| compound | symmetry | case | functional | result |
|---|---|---|---|---|
| ordered ZnS0.5Te0.5 | P-4m2 | biaxial ε_∥ = +2.4%, (001) plane | GGA-PBEsol | polycrystalline P-wave velocity 4.284 km s⁻¹; S-wave velocity of the polycrystalline material 2.314 km s⁻¹; elastic Debye temperature θ_D 267.5 K |
| antiperovskite Ca3NSb | - | +1.6% strain along the [001] axis, no transverse cell relaxation | GGA-PBEsol | m_e* 0.15 mₑ |
| L10 CuPd | - | - | GGA-PBEsol | ρ_calc 10.85 g/cm^3; mean nearest-neighbour distance 2.566 angstrom; avg. distance from Pd to its 12 NNs 2.698 angstrom; avg. distance from Cu to its 12 NNs 2.698 angstrom |
| N1 V1 W1 | P4/nmm | - | GGA-PBEsol | heat of formation -0.47 eV per atom |